First-principles data

gas-phase dissociative electron attachment e⁻ + nHexNH2 → CH3CH2CH2CH2CH2CHNH2 + H⁻, parent molecule: hexylamine by B2GP-PLYP-D3(BJ)//ωB97X-D3(BJ) (remark: not checked against measurements) -> Eth (thermochemical, 0 K) 3.29 eV
gas-phase reaction Lu(OtBu)3 → Lu(OH)(OtBu)2 + Me2C=CH2 by transition-state theory on ωB97M(2)//PBE0-D3(BJ) (remark: not checked against measurements) -> log10[k∞(200 °C)/s⁻¹] -17.5, log10[k∞(300 °C)/s⁻¹] -12.2, log10[k∞(400 °C)/s⁻¹] -8.4
F_O in low-density a-InGaZnO4 (4.75 g/cm³), first shell of the O site before the defect is introduced: Ga at 1.80 Å, Zn at 1.91 and 2.10 Å by HISS (remark: a learned potential made the glass; not checked against measurements; one site in one model) -> (1+/1−) thermodynamic transition level below the conduction band edge -0.28 eV
Rh (elemental rhodium) by rev-vdW-DF2 -> maximum phonon frequency without non-analytical term correction (NAC) 242 cm⁻¹, zero-point vibrational energy 0.032 eV per atom, molar vibrational entropy at 298 K (per mole of formula units) 31.4 J/(mol K)
Ca/Hf co-substituted wurtzite Al0.75Sc0.25N with cation-site fractions of 2.08% Ca and 2.08% Hf, zero pressure, one Al34Sc12HfCaN48 SQS by r2SCAN+rVV10 (remark: this method missed its lab check) -> high-frequency dielectric constant perpendicular to the c axis 4.88, ε∞ parallel to c 5.09
alpha-quartz SiO2 (P3221), C on O's site next to N on O's site, charge 0, spin 1/2, about C1 symmetry, nucleus: Si with 4 O at 1.61 Å, 4.4 Å from the atom with the most spin by HSE06 -> atomic spin population (Voronoi partitioning) 0.002 electrons, net s-electron spin within the atom's projector augmented-wave sphere 0.001 electrons, p-orbital spin population in the atom's PAW sphere 0.001 electrons
In2O3 (amorphous), O atom (bonded to 3 In; to 4 In without the defect; 3.58 Å from the defect) at an O vacancy holding one H (charge -1; as H on metal; the missing O was bonded to 3 In; nearest metals In at 1.8 Å, In at 1.9 Å, In at 2.2 Å, In at 3.5 Å and In at 3.5 Å) by r²SCAN (remark: not checked against measurements; a learned potential made the glass; it may ionize in a larger cell; metals trap two of the electrons, and in HSE06 such forms are almost never as stable as charge +1; without the cell's charged background, about 0.2 eV higher per unit of positive charge; with the core hole its sign may differ) -> initial-state chemical shift of the O 1s binding energy from its mean in the defect-free film -0.20 eV, initial-state O 1s core-level shift (CLS) from the same atom's binding energy in the pristine structure -0.26 eV
AlMe2Cl adsorbate on Si(100)-(2×1) with every dimer atom carrying one Br, coverage 0.85 per nm², reacted: split into AlCH3ClBr (with Br from the surface, unbound) and CH3 (on Si), 1 Al-C bond opened by ωB97M-V//r2SCAN+rVV10 (remark: not checked against measurements; counts from the monomer, though the vapour can be largely dimers; other products may be lower) -> E_ads for reactive adsorption from the gas phase (negative if exothermic) -1.35 eV
Al (aluminium) (Fm-3m, cubic), tensile axis [100], superimposed isotropic tension held at 2 GPa, remaining stresses relaxed, with the hydrostatically expanded crystal as the stress and strain reference by RPBE -> tensile stress (true) at 1% extension 0.58 GPa, tensile stress (true) at 2.5% extension 1.44 GPa, tensile stress (true) at 5% extension 2.75 GPa, tensile stress (true) at 7.5% extension 3.92 GPa, tensile stress (true) at 10% extension 5.00 GPa, tensile stress (true) at 12.5% extension 5.96 GPa
Si dangling bond (backed by three Si) near the interface of HfO2/nitrided SiO2 on Si(001), 0.5 Å deep in Si, interface 4, bottom Si(001)/SiO2 interface by HSE06 (remark: one site in one model) -> spin-only total magnetic moment of the supercell, charge state 0 1 μ_B, nearest-neighbour distance of the Si atom (Si–Si), q = 0 2.346 Å, atomic charge of Si in the intrinsic atomic orbital basis, charge state 0 -0.03 e, Hirshfeld spin population of the most spin-polarized atom, Si, charge state 0 0.55 μ_B
clean TiN (100) facet, reaction Mo(NtBu)2(NMe2)2 → Mo(NtBu)2(NMe2)* + NMe2* (Mo(NtBu)2(NMe2)2 = bis(tert-butylimido)bis(dimethylamido)molybdenum) at a full inhibitor layer of butanal (bound by butanal → C4H7O* + ½ H2; 5.6 per nm²), less one molecule per cell,, 1.78 nm² surface unit cell, gas-phase pressure of 10 Pa by transition-state theory on rev-vdW-DF2//r2SCAN+rVV10 (remark: not checked against measurements; a product has no bond to the surface, and might desorb; an unconfirmed saddle; the product can fall back, so it assumes a further step that takes 1 s; with estimated vibrations) -> log10(net TOF / s⁻¹) at 150 °C, without competing reactions -29.3, log10(net TOF / s⁻¹) at 250 °C, without competing reactions -25.7, log10(net TOF / s⁻¹) at 350 °C, without competing reactions -24.5
reactant complex of the gas-phase protolysis Rh(Me-amd)(CO)2 + HI → RhI(CO)2 + HMe-amd, singlet; HMe-amd: N,N'-dimethylacetamidine, Me-amd: N,N'-dimethylacetamidinate by PBE0-D3(BJ)//ωB97X-D3(BJ) (remark: not checked against measurements) -> enthalpy change from the free reactants at 298 K -44.9 kJ/mol
Ga-Zn-O in the amorphous phase (Ga:Zn at. ratio 1:5), O atom (bonded to 1 Ga and 2 Zn; to 1 Ga and 3 Zn without the defect; 3.63 Å from the defect) at interstitial H (charge +1; as a hydroxyl; nearest metals Zn at 2.3 Å, Zn at 2.4 Å, Zn at 2.5 Å, Zn at 2.7 Å and Zn at 2.7 Å) by r²SCAN (remark: not checked against measurements; a learned potential made the glass; includes a lasting rearrangement of the glass; without the cell's charged background, about 0.2 eV higher per unit of positive charge; with the core hole its sign may differ) -> initial-state chemical shift of the O 1s binding energy from its mean in the defect-free film -0.20 eV, initial-state O 1s core-level shift (CLS) from the same atom's binding energy in the pristine structure -0.51 eV
polar orthorhombic (Pca21) HfO2 with Mg on 3.12% of the cation sites and compensating vacancies on 1.56% of the O sites, (001) film at +3% biaxial strain, one quasi-random Hf31MgO63 cell, uniform polarization reversal with the polar and spacer layers swapping roles by r2SCAN+rVV10 (remark: this method missed its lab check; the path passes a structure below both polar states; real films switch at far lower fields) -> homogeneous-switching coercive field from the path's steepest slope, forward 35.9 MV/cm, ideal coercive field from the steepest point of the switching energy profile, backward 32.0 MV/cm
PtAl2 (platinum dialuminide) (Fm-3m, cubic), Al vacancy by r²SCAN -> relaxation volume in a 96-site supercell -5.2 Å3
MoZn6 (Fm-3m, cubic) by optB88-vdW//rev-vdW-DF2 (remark: not checked against measurements) -> ΔfH at T = 298 K within the harmonic approximation -0.046 eV per atom
Ni2Si (dinickel silicide) (Pnma, orthorhombic), (012) surface plane, outer planes as cut: Si/Si/Ni/Ni at depths of 0.0/0.1/0.4/0.5 Å, axes: 5.0 × 3.7 × 7.0 Å by optB88-vdW//rev-vdW-DF2 (remark: not checked against measurements) -> work function φ 5.1 eV [experimental value: Ni2Si (Pnma): work function = 4.9 eV]
initially bare InP(110), after adsorbing 5.4 Cl per nm², 1.47 nm² cell by r2SCAN+rVV10 (remark: a rebuilt layer, which a real surface needn't reach) -> number of back bonds broken in the simulation cell 6
gaseous AuMe(PF3)⁻, doublet, anion of: methyl(trifluorophosphine)gold by ωB97X-D3(BJ) -> Au partial atomic charge (Hirshfeld) 0.03 e, Hirshfeld charge on the CH₃ ligand -0.38 e, Hirshfeld charge on the PF3 ligand -0.65 e, spin population (Hirshfeld) of the gold atom 0.07, Hirshfeld-partitioned spin population of the methyl fragment 0.03, Hirshfeld spin population on the trifluorophosphine ligand 0.90
silicon vacancy on the Si/Ti-terminated (10-11) face of Ti5Si3 in the Mn5Si3 structure, unreconstructed, termination with the lowest surface energy by PBEsol (remark: the same calculation in r2SCAN missed its lab check on pure metals' adatoms; a lower path may exist; uses lower magnetic states in which it wasn't relaxed) -> diffusion barrier Em along [010] 2.08 eV, diffusion activation energy Q = E_f + Em along [010], stoichiometric crystal at 300 °C 2.38 eV, migration barrier across [010] 2.25 eV, Q⊥ (E_f + Em) for diffusion perpendicular to [010], stoichiometric crystal at 300 °C 2.55 eV
hcp Ru(0001) / about 7 Å of melt-quenched RuO2 / hcp Ru(0001) junction, lowest-energy structure of 3 small-cell samples, stack written from bottom to top, close-packed directions parallel by LDA + Landauer transport (remark: the same calculation in r2SCAN missed its lab check on sharp joins of pure metals; a learned potential made the glass; the film has reacted with the leads; its magnetic state is unsure) -> specific resistance 2.35 fΩ m², average reflection probability R 79.9 %, G/A (Landauer) 0.3400 ×10¹⁵ S/m²
polar dissociation of an isolated W(CO)2(PH3) molecule to W(CO)(PH3)⁻ and CO⁺ by electron impact by ωB97M-V//ωB97X-D3(BJ) (remark: not checked against measurements; spin-contaminated) -> Eth (thermochemical, 0 K) 15.61 eV
gaseous PCl2(OtBu)⁺, doublet, cation of: (tert-butoxy)dichlorophosphine by ωB97X-D3(BJ) -> ZPE 3.568 eV
the reactant complex of the gas-phase oxidative addition PtCl2(CO)2 + H2O → PtH(OH)Cl2(CO)2, singlet by ωB97X-D3(BJ) -> r_O–H (bond cleaved in the reaction) 0.97 Å, Mayer bond order for the oxygen–hydrogen bond that undergoes cleavage in the reaction 0.97, Pt–O distance (bond formed in the reaction) 3.31 Å, MBO of the Pt–O bond that forms in the reaction 0.07, Pt–H distance (bond formed in the reaction) 3.07 Å, MBO of the Pt–H bond that forms in the reaction 0.00
Al3Sc (L12, Cu3Au structure type), Σ5 (210)[001] symmetric tilt GB, Co on Al site, solute on the Al site 2.9 Å away from the interface plane, boundary area of 1.12 nm² per solute atom by r²SCAN (remark: not checked against measurements) -> E_seg relative to a substitutional site in bulk Al3Sc (negative if bound) -0.19 eV
amorphous Si3N4 with 4.3 NH2 and 4.3 NH per nm², reaction N-H* + MoO2(acac)2 → N-MoO(OH)(acac)2* (MoO2(acac)2 = bis(acetylacetonato)dioxomolybdenum), 2.33 nm² cell by ωB97M-V//r2SCAN+rVV10 (remark: r2SCAN+rVV10 missed its lab check on barriers; its edge-sharing tetrahedra may be unusually reactive; one patch of a glass that a learned potential made; the slab has a lower form) -> ETS relative to the separated reactants -0.05 eV
amorphous SiOCN with 11% H (modelled as Si40O40N18C10H14), one Cl2 molecule, at one cell's lowest site, centred 3.25 Å from the nearest atom of the undisturbed glass, closest contact Cl to H 2.90 Å, at rest by r2SCAN+rVV10 (remark: the glass is a bond-switching model; for the intact gas, which may also react with the glass) -> guest harm. vib. freq. (highest, glass fixed) 550 cm⁻¹, 2nd largest harmonic wavenumber of the guest species with the host immobilized 100 cm⁻¹, guest harm. vib. freq. (3rd highest, glass fixed) 70 cm⁻¹, 4th highest harmonic eigenfrequency of the guest with the glass immobilised 50 cm⁻¹, 5th highest harmonic eigenfrequency of the guest with the glass immobilised 50 cm⁻¹, 6th highest harmonic eigenfrequency of the guest with the glass immobilised 40 cm⁻¹
C (carbon) (Fd-3m, cubic), B interstitial, +1 charge state, slightly distorted from C2v to Cs by PBEsol at r2SCAN's lattice (remark: the structure may be metastable in r2SCAN) -> shortest B–C bond length at the defect 1.329 Å
oxygen interstitial defect in amorphous In-Ga-Zn oxide of metal composition In:Ga:Zn = 3:2:1, site hosting a peroxo group at defect charge 0, one O bound to two In (2.13, 2.27 Å) and the other to three In (2.23, 2.25, 2.34 Å) by HSE06 (remark: a learned potential made the glass; not checked against measurements, and a related check on crystals missed; a single hole may be bound too weakly; one site in one model) -> (0/1−) thermodynamic transition level below the conduction band edge 0.66 eV, (1−/2−) thermodynamic transition level below the conduction band edge 1.33 eV, (0/1−) thermodynamic transition level above the valence band edge 1.80 eV, (1−/2−) thermodynamic transition level above the valence band edge 1.13 eV
an adlayer of atomic Nb on Si-terminated NbSi2(10-12), 1.53 nm² cell by rev-vdW-DF2 (remark: the surface itself rearranges; lies above a mixture of thinner and denser layers in rev-vdW-DF2; may be far too high, as forms that rebuild the surface were set aside) -> eΦ at an adsorbate coverage of 3.9 per nm² 3.92 eV, q_Bader per adsorbate (average, 3.9 nm⁻²) 0.60 e, eΦ at an adsorbate coverage of 9.1 per nm² 3.96 eV, q_Bader per adsorbate (average, 9.1 nm⁻²) 0.39 e, eΦ at an adsorbate coverage of 10.4 per nm² 3.99 eV, q_Bader per adsorbate (average, 10.4 nm⁻²) 0.34 e
Ta (elemental tantalum) (Im-3m, cubic), CTB on (112), after lateral rigid-body translation from the ideal structure, 2% in-plane biaxial tensile strain by RPBE on r2SCAN geometries (remark: not checked against measurements) -> fault energy per unit area 234 mJ/m²
clean amorphous Al2O3, F atom (bonded to Al of the surface; accepting an H bond from O) of reacted HF (split into F (on Al) and H (on O)), θ = 0.90 nm⁻² by r2SCAN+rVV10 (remark: one small patch, and a learned potential made the glass; other products may be lower) -> d(F–Al_surf) 1.68 Å, H···acceptor distance of the hydrogen bond accepted from O 1.69 Å, height relative to the topmost heavy atom of the surface before adsorption 0.7 Å